DFT results

Crystal, System, Theory, Remark, Result
Rh atom dissolved interstitially in amorphous Ru₅₀Ta₅₀, "geometry-optimized from the largest cavities, site average", r²SCAN, a learned potential made the glass, atoms-in-molecules (AIM) charge on Rh in its relaxed site -0.93 e; Bader volume of Rh at its equilibrium site 16.8 Å³; magnetic moment on Rh at its relaxed site 0.0 μB; first-neighbour distance of the Rh atom at its local energy minimum 2.47 Å
an antiparallel bilayer of SnS2 in AbC CbA stacking, "under a vertical pressure of 4 GPa, sites lettered from the bottom, anions in capitals", optB86b-vdW, not checked against measurements; sensitive to the choice of valence shells, enthalpy difference ΔH with respect to the AbC AcB stacking order 296.18 meV per unit cell; vertical distance between the nearest atomic planes of adjacent layers 3.254 Å